{"compound": "substrate-free ZrO2 film 8 cation layers thick, cut parallel to the (112) plane of the tetragonal P42/nmc crystal", "system": "indexing cell: 3.6 × 3.6 × 5.2 Å, surface substitution: O → 2 Cl, count on each face: 1 per 37 Å² cell", "method": "one-shot HSE06 on r2SCAN+rVV10 orbitals and geometries", "remark": "not checked against measurements; it may have no barrier to the lower form; only metastable; the k-mesh can miss a band edge", "electron affinity (from the bulk band edge, mean of both faces) [eV]": 4.09}